Simulation summary

formula; system; functional; average bond distance between Y and the carboxyl O of the ligand [Å]; d_avg(Y–OH₂) [Å]; number of H-bonds donated to outer-shell waters; hydrogen-bond number N_HB (donor: outer waters, acceptor: solute)
aqueous [Y(C2H3O2)2(H2O)5]⁺; "tricapped trigonal prismatic, singlet, ligand bound by 4 carboxyl O; ligand, in any protonation state: acetate"; B3LYP-D4/C-PCM with 12 explicit outer waters; 2.486; 2.440; 10; 10